DFT results

Task: estimate the r²SCAN+rVV10 result for La6NiAs2 (space group P-62m).
Answer: magnetic moment 0.00 μB/atom